Simulation summary

| Formula | System | Method | Remark | Shift of the electrostatic potential in the vacuum above relative to that in the vacuum below [V] |
|---|---|---|---|---|
| monolayer ZrSe2 on a polar monolayer of α-In2Se3-type In2S3 | 1×1 on 1×1 cells, the polar layer strained to fit, as the polar layer's dipole switches from away from ZrSe2 to toward it | r2SCAN+rVV10 | not checked against measurements | 3.261 |